{"formula": "HfTa5Mn6(010) surface", "sg": "Cmmm, no. 65", "case": "6.5 Å film", "xc": "PET-OMat-S (machine-learned potential)", "specific surface energy [J m⁻²]": 2.81}
{"formula": "Sc8C2O(110) surface", "sg": "C2/m, no. 12", "case": "16.8 Å film", "xc": "DFT-r2SCAN", "specific surface energy [J m⁻²]": 1.46}
{"formula": "TaPd2Cu(100) surface", "sg": "I4/mmm, no. 139", "case": "5.8 Å film", "xc": "PET-OMAD-S (machine-learned potential)", "specific surface energy [J m⁻²]": 2.29}
{"formula": "Ga2AlBAs4(010) surface", "sg": "Cm, no. 8", "case": "9.6 Å film", "xc": "DFT-r2SCAN", "specific surface energy [J m⁻²]": 0.67}
{"formula": "Cs2KRhF6(110) surface", "sg": "Fm-3m, no. 225", "case": "6.4 Å film", "xc": "r2SCAN+SOC", "remark": "doubtful: it includes the strain energy of another functional's geometry", "specific surface energy [J m⁻²]": 0.38}
{"formula": "Ca3Mg3In2(10-10) surface", "sg": "P-62m, no. 189", "case": "6.9 Å film", "xc": "PET-OMat-S (machine-learned potential)", "specific surface energy [J m⁻²]": 0.71}
{"formula": "ζ-Ti4N3(11-20) surface", "case": "7.4 Å film", "xc": "optPBE-vdW", "remark": "doubtful: it includes the strain energy of another functional's geometry", "specific surface energy [J m⁻²]": 2.75}
{"formula": "SrPt2In3", "sg": "Cmcm", "case": "(110) surface, 20.2 Å film", "xc": "DFT-HSE06", "remark": "doubtful: it includes the strain energy of another functional's geometry", "specific surface energy [J m⁻²]": 0.82}
{"formula": "Pd2Au2Al", "sg": "I4/mmm", "case": "(101) surface, 8.6 Å film", "xc": "DFT (LDA)", "specific surface energy [J m⁻²]": 2.05}
{"formula": "Hg2Zn3S4Se", "sg": "I-4m2", "case": "(100) surface, 7.9 Å film", "xc": "DFT-HSE06", "specific surface energy [J m⁻²]": 0.31}
{"formula": "monoclinic germanium oxide(001) surface", "case": "9.6 Å film", "xc": "rigid-ion Morse (force field)", "specific surface energy [J m⁻²]": 2.03}
{"formula": "U2Ir2In", "sg": "P4/mbm", "case": "(100) surface, 7.6 Å film", "xc": "DFT-r2SCAN", "remark": "doubtful: it includes the strain energy of another functional's geometry", "specific surface energy [J m⁻²]": 1.66}
{"formula": "MgPdF6", "sg": "R-3", "case": "(10-10) surface, 4.3 Å film", "xc": "DFT-HSE06", "remark": "doubtful: it includes the strain energy of another functional's geometry", "specific surface energy [J m⁻²]": 0.77}
{"formula": "Cd2Hg3S3Se2", "sg": "Imm2", "case": "(010) surface, 8.5 Å film", "xc": "DFT-HSE06", "specific surface energy [J m⁻²]": 0.23}
{"formula": "LaIr2GeSi(100) surface", "sg": "I4mm, no. 107", "case": "16.5 Å film", "xc": "DFT-HSE06", "remark": "doubtful: it includes the strain energy of another functional's geometry", "specific surface energy [J m⁻²]": 1.76}
{"formula": "ScRhAs", "sg": "Pnma", "case": "(001) surface, 11.2 Å film", "xc": "DFT-r2SCAN", "specific surface energy [J m⁻²]": 1.74}
{"formula": "LaScC(010) surface", "sg": "Pmmn, no. 59", "case": "18.3 Å film", "xc": "DFT-r2SCAN", "specific surface energy [J m⁻²]": 0.91}
{"formula": "MnPdNiGa(100) surface", "sg": "I-4m2, no. 119", "case": "9.5 Å film", "xc": "HISS", "remark": "doubtful: it includes the strain energy of another functional's geometry", "specific surface energy [J m⁻²]": 1.48}
{"formula": "Heusler ScPt2In(110) surface", "case": "9.2 Å film", "xc": "DFT-r2SCAN", "specific surface energy [J m⁻²]": 1.14}
{"formula": "Hf2TiC2", "sg": "C2/m", "case": "(010) surface, 9.2 Å film", "xc": "vdW-DF3-opt1", "remark": "doubtful: it includes the strain energy of another functional's geometry", "specific surface energy [J m⁻²]": 2.00}
{"formula": "Sr2HfTe4(010) surface", "sg": "Pbam, no. 55", "case": "13.1 Å film", "xc": "PET-OMAD-S (machine-learned potential)", "specific surface energy [J m⁻²]": 0.47}
{"formula": "Nb2Sn3(110) surface", "sg": "Cmce, no. 64", "case": "11.2 Å film", "xc": "PET-MAD-S 1.6 (machine-learned potential)", "specific surface energy [J m⁻²]": 1.15}
{"formula": "Sr2ZrSnO6", "sg": "P21/c", "case": "(010) surface, 8.7 Å film", "xc": "DFT-HSE06", "specific surface energy [J m⁻²]": 1.29}
{"formula": "CaScCu2Ga2", "sg": "P-3m1", "case": "(11-20) surface, 6.4 Å film", "xc": "PET-OMAD-S (machine-learned potential)", "specific surface energy [J m⁻²]": 1.36}